DFT results

TiLiRbF6 in P312
functional: PBEsol
shear modulus (Hill average): 12.84 GPa
Young's modulus (Hill average): 33.38 GPa
elastic constant C11: 50.29 GPa
elastic constant C12: 21.41 GPa
elastic constant C13: 17.54 GPa

PtCo2Nb in P4/mmm
functional: optB86b-vdW+SOC
density of states within about 0.2 eV of the Fermi level: 0.536 states/eV per atom
largest spin moment on one atom: 0.485 μB
largest orbital moment on one atom, in size: 0.023 μB